DFT results

| Compound | Symmetry | Case | Functional | Remark | in-plane Cauchy stress (σ1 + σ2)/2 under 16% biaxial strain [GPa] | in-plane Cauchy stress (σ1 + σ2)/2 under 18% biaxial strain [GPa] | in-plane Cauchy stress (σ1 + σ2)/2 under 20% biaxial strain [GPa] | in-plane Cauchy stress (σ1 + σ2)/2 under 22% biaxial strain [GPa] |
|---|---|---|---|---|---|---|---|---|
| Al₂O₃ (alumina) | R3̄c | corundum lattice, balanced biaxial tensile strain parallel to (0001), unconstrained out of plane | DFT (PBEsol) | past the first instability in r2SCAN | 50.8 | 51.7 | 51.6 | 48.9 |